Co3Ge2Si [P-3m1, trigonal]
functional: PET-OMat-S (machine-learned potential)
polycrystalline transverse sound velocity: 1.662 km/s
Debye temperature from elastic constants: 246.0 K

Ta2Ru3Co3 [P4mm], neutral Ru vacancy (next to 4 Co, 4 Ru and 4 Ta), 32-atom cell, from the pure elements
functional: AM05
remark: doubtful: it includes the strain energy of another functional's geometry
E_f: 2.64 eV

L21 AlCo2Ti, point defect In_Al, 1 in 8
functional: MACE-MPA-0 (machine-learned potential)
substitution energy: 1.69 eV

CsH6KSi [F-43m, cubic], point defect Sb_Si, 1 in 8
functional: DFT (PBEsol)
remark: doubtful
total magnetization of the cell: 0.250 μ_B
largest atomic spin magnetic moment: 0.021 μ_B

CaF2-type platinum dialuminide, point defect Zn_Pt, 1 in 8
functional: r2SCAN meta-GGA
substitution energy: 2.61 eV

Sc5S6 [C2/m], (010) surface, 10.9 Å film
functional: HSE06 hybrid DFT
electronic density of states near the Fermi level (within about 0.2 eV): 0.356 states/eV per atom

CuS3ScSn [Cmc21, orthorhombic], (110)-oriented surface, 7.2 Å film
functional: HSE06 hybrid DFT
surface energy γ: 0.37 J/m²

BaCoO2 [P3121], (10-10) surface, 16.4 Å film
functional: DFT (PBEsol)
electronic density of states near the Fermi level (within about 0.2 eV): 0.541 states/eV per atom
spin polarisation of the electronic states near the Fermi level: -92.19 %
largest atomic spin magnetic moment: 2.285 μ_B